First-principles data

- adsorbed Ta monomer on compressively strained Mo(110) (1.5%, biaxial): transition-state theory on r²SCAN+rVV10 (remark: not checked against measurements) rate per path of hopping in the easiest direction (25 °C) 2000 s⁻¹, rate per path of hopping in the easiest direction (100 °C) 120000 s⁻¹, rate per path of hopping in the easiest direction (250 °C) 1.3e+07 s⁻¹, rate per path of hopping in the easiest direction (400 °C) 1.7e+08 s⁻¹
- Si(111), with one OH on each top Si atom, ordered monolayer of the aminosilane C8H21NSi (O-H* + R-SiMe2(NMe2) → O-SiMe2R* + HNMe2, R = butyl): r²SCAN+rVV10 on rev-vdW-DF2 geometries (remark: this kind of calculation missed its lab check) packing density with the lowest energy per molecule (out of 2.23, 2.61 and 3.13) 2.23 molecules/nm²
- the reaction CCHCH2O* → CCHCHO* + H* on Pt(111): rev-vdW-DF2 (remark: not checked against measurements) reaction energy (each species adsorbed separately) -0.59 eV
- polar orthorhombic (Pca21) HfO2 with N on 3.12% of the anion sites and compensating vacancies on 1.56% of the O sites, (111) film at 0% biaxial strain, Hf32O61N2 cell, uniform polarization reversal with the polar and spacer layers swapping roles: DFT-PBEsol (remark: the same calculation in r2SCAN+rVV10 missed its lab check; another path to the same state is lower; real films switch at far lower fields) intrinsic coercive field from the path's steepest slope (forward) 16.4 MV/cm, intrinsic coercive field from the path's steepest slope (backward) 14.5 MV/cm
- non-crystalline In-Zn oxide of metal composition In:Zn = 1:5, Zn atom (bonded to 5 O at 1.94 to 2.21 Å), defect-free, quenched sample 4: LAK on r²SCAN geometries (remark: such values missed their lab check; a learned potential made the glass) quadrupole coupling C_Q of ⁶⁷Zn -18.7 MHz
- alpha-quartz SiO2 (#154), Hf-Zr pair (Hf_Si–Zr_Si), in its lowest form at each charge: DFT (r2SCAN) (remark: the supercell may bias an open shell's anisotropy; depends on the cell's size; not checked against measurements) lowest principal value of the elastic dipole (positive if it expands the crystal) (charge +1, Fermi level at the valence band top) -3.2 eV, middle principal value of the elastic dipole (positive if it expands the crystal) (charge +1, Fermi level at the valence band top) 2.7 eV, highest principal value of the elastic dipole (positive if it expands the crystal) (charge +1, Fermi level at the valence band top) 13.7 eV
- gaseous n-C4H10, name: butane: G0W0@ωB97X-D3(BJ)//ωB97X-D3(BJ) (remark: not checked against measurements) binding energy of occupied level 10 (counted from the highest, with levels of like energy grouped) 20.9 eV, binding energy of occupied level 11 (counted from the highest, with levels of like energy grouped) 23.5 eV, binding energy of occupied level 12 (counted from the highest, with levels of like energy grouped) 25.3 eV
- step SiCl2F2* → SiCl2F* + F* on F-precovered CsCl-type RuSi(110) (Ru/Si termination, 12.3 F nm⁻²), 0.97 nm² cell: r²SCAN+rVV10//rev-vdW-DF2 (remark: the same calculation in rev-vdW-DF2 missed its lab check on clean surfaces' barriers; the surface itself rearranges; the layer rearranges into a lower form than its reference; the layer has a lower arrangement that the search missed; counts from the reactant's rearranged layer; may include a further rebuilding of the surface; only an estimate, as no saddle converged) activation barrier from the adsorbed reactant 2.17 eV